DFT results

ZrSSe, ultrathin sheet / hybrid DFT (HSE06) / ionisation energy 6.5 eV
ordered AlSe₀.₅S₀.₅, ultrathin sheet / DFT (r2SCAN) / ionisation energy 6.2 eV
TiSnS4, sheet, +1.2% biaxial strain in its plane / DFT (PBEsol) / ionisation energy 6.4 eV
SnSSe, ultrathin sheet / DFT (PBE) (remark: doubtful) / ionisation energy 6.4 eV
SnS2, sheet / DFT (LDA) / ionisation energy 6.9 eV
molybdenum diselenide, ultrathin sheet, biaxial in-plane strain ε = +2.25% / DFT (r2SCAN) / ionisation energy 5.6 eV
ordered Sn₀.₅Ge₀.₅Se₂, ultrathin sheet / DFT (PBE) / ionisation energy 5.7 eV
As2Te3, sheet / DFT (PBEsol) / ionisation energy 4.7 eV